Computed values

We ran HSE on K₃AgH₄ (space group Imm2, #44) and found that its calculated direct gap Eg^dir is 3.07 eV and its calculated band gap including spin-orbit coupling is 3.03 eV. When Rb₂U₃HfO₁₂ (space group R3̄m, #166) is calculated with HSE, the calculated direct gap Eg^dir is 3.74 eV, the calculated band gap including spin-orbit coupling is 3.19 eV and the calculated SOC-corrected minimum direct gap is 3.24 eV. We ran HSE on Bi6AmO12 (space group R-3) and found that its calculated direct gap Eg^dir is 1.16 eV. When Rb₂LiCaI₅ (space group Cmc2₁, #36) is calculated with r2SCAN+rVV10, the calculated direct gap Eg^dir is 3.99 eV and the calculated band gap including spin-orbit coupling is 3.68 eV. When NdTbBr₅ (space group P2₁/m, #11) is calculated with HSE (remark: 4f levels left out), the calculated direct gap Eg^dir is 1.09 eV. We ran HSE on Cr2VS4 (space group C2/m) and found that its calculated direct gap Eg^dir is 1.68 eV. When RaBe2Si2O7 (space group Pmn21) is calculated with r²SCAN, the calculated direct gap Eg^dir is 6.52 eV and the calculated band gap including spin-orbit coupling is 6.28 eV. We ran r²SCAN on KTlHgF₆ (space group P312, #149) and found that its calculated direct gap Eg^dir is 2.96 eV and its calculated band gap including spin-orbit coupling is 2.71 eV. When C₁₀H₁₃ClO₂ (space group P2₁, #4) is calculated with r2SCAN+rVV10, the calculated direct gap Eg^dir is 3.89 eV. We ran HSE on CeHBrCl (space group P6̄m2, #187) and found that its calculated direct gap Eg^dir is 4.10 eV. When In2Te2Se (space group Cc) is calculated with GW (G0W0 from r2SCAN), the calculated direct gap Eg^dir is 1.91 eV, the Z(VBM) is 0.75, the renormalisation factor Z at the conduction-band minimum is 0.78, the calculated band gap including spin-orbit coupling is 1.75 eV and the calculated SOC-corrected minimum direct gap is 1.75 eV. When SrCo(SeO₄)₂ (space group R3̄, #148) is calculated with HSE, the calculated direct gap Eg^dir is 4.50 eV. When C₁₂H₂₄B₂F₈Na₅NdO₂₁ (space group R32, #155) is calculated with HSE (remark: 4f levels left out), the calculated direct gap Eg^dir is 6.98 eV. When CrWO₄ (space group Pc, #7) is calculated with HSE, the calculated direct gap Eg^dir is 0.81 eV. When BiHgI (space group C2/m, #12) is calculated with HSE, the calculated direct gap Eg^dir is 0.92 eV, the calculated band gap including spin-orbit coupling is 0.10 eV and the calculated SOC-corrected minimum direct gap is 0.10 eV. We ran r2SCAN+rVV10 on CoFeSe₂ (space group P4̄m2, #115) and found that its calculated direct gap Eg^dir is 0.70 eV. We ran HSE on La₂ZnPtO₆ (space group C2/m, #12) and found that its calculated direct gap Eg^dir is 3.36 eV, its calculated band gap including spin-orbit coupling is 3.40 eV and its calculated SOC-corrected minimum direct gap is 3.40 eV. When NaSr3OsO6 (space group R-3c) is calculated with HSE, the calculated direct gap Eg^dir is 2.80 eV. We ran HSE on cristobalite-type boron orthophosphate (space group I4̄, #82) and found that its calculated direct gap Eg^dir is 9.75 eV and its calculated band gap including spin-orbit coupling is 9.52 eV. We ran HSE on VP₂O₇ (space group C2/c, #15) and found that its calculated direct gap Eg^dir is 4.28 eV. We ran r2SCAN+rVV10 on CaCeBr₆ (space group C2/m, #12) and found that its calculated direct gap Eg^dir is 1.24 eV. We ran HSE on CsKV2Cl8 (space group R-3) and found that its calculated direct gap Eg^dir is 3.60 eV. When Fr₂Sr₂BiSb (space group P4mm, #99) is calculated with HSE, the calculated direct gap Eg^dir is 1.42 eV, the calculated band gap including spin-orbit coupling is 0.97 eV and the calculated SOC-corrected minimum direct gap is 0.97 eV. We ran HSE on Na₃Ni₂OsO₆ (space group C2/m, #12) and found that its calculated direct gap Eg^dir is 2.57 eV.